## Sr₃CaZn [C2/m]
r2SCAN results
net magnetic moment: 0.02 μB/atom

## V₂Rh₂Pd [P4/mbm]
r2SCAN results
net magnetic moment: 0.00 μB/atom

## Fr₂KCrF₆ [Fm3̄m]
r²SCAN+U results
net magnetic moment: 0.30 μB/atom

## TiMoSn [I4/mmm]
r2SCAN results
net magnetic moment: 0.00 μB/atom

## VTe₃ [P2₁/c]
r²SCAN+rVV10 results
net magnetic moment: 0.00 μB/atom

## ZrRu₃B₂ [P6/mmm]
r2SCAN results
net magnetic moment: 0.00 μB/atom

## Na₂InPuTe₄ [P2/m]
r²SCAN+rVV10 results
net magnetic moment: 0.00 μB/atom

## LaMg2Sb2 [I4/mmm]
r²SCAN+rVV10 results
net magnetic moment: 0.00 μB/atom

## RbCeZnTe3 [Cmcm]
r²SCAN+rVV10 results
net magnetic moment: 0.00 μB/atom

## iron arsenic sulfide [Pmn2₁]
r2SCAN results
net magnetic moment: 0.00 μB/atom

## Na2TlPuI6 [R3]
r²SCAN+rVV10 results
net magnetic moment: 0.50 μB/atom

## YAm₂O₆ [Immm]
r2SCAN results
net magnetic moment: 1.00 μB/atom

## C₇H₈MnO₇ [P3₂21]
r²SCAN+rVV10 results
net magnetic moment: 0.00 μB/atom

## Hf2Co4P3 [P-62m]
r2SCAN results
net magnetic moment: 0.06 μB/atom

## VS₂F₅ [P1]
r²SCAN+U+rVV10 results
net magnetic moment: 0.00 μB/atom

## Mn₂Ti₃V(PO₄)₆ [P1]
r²SCAN+U results
net magnetic moment: 0.00 μB/atom

## LiCuV₄O₁₂ [C2]
r2SCAN results
net magnetic moment: 0.11 μB/atom

## La₇Rh₂Ge₂ [Imm2]
r2SCAN results
net magnetic moment: 0.14 μB/atom

## Ag₂Pt₃O₈ [C2/m]
r2SCAN results
net magnetic moment: 0.15 μB/atom

## BaAg₂ZnF₈ [P1̄]
r2SCAN results
net magnetic moment: 0.00 μB/atom

## Na₃NpSn₂Te₆ [C2/m]
r²SCAN+rVV10 results
net magnetic moment: 0.00 μB/atom

## LiFePuO₆ [P4₂nm]
r2SCAN results
net magnetic moment: 0.00 μB/atom

## Mg30NiFeO32 [P4/mmm]
r²SCAN+U results
net magnetic moment: 0.03 μB/atom

## HfCo₂Ga₃ [P6/mmm]
r2SCAN results
net magnetic moment: 0.00 μB/atom